| Formula | Space group | Case | Functional | Average nearest-neighbor distance ⟨dNN⟩ [angstrom] | Mean distance between the cobalt site and the 12 closest atoms [angstrom] |
|---|---|---|---|---|---|
| intermetallic Mo3Co2Cu3 | R32 | using the Mo3Rh2Cu3 cell parameters | r2SCAN | 2.513 | 2.736 |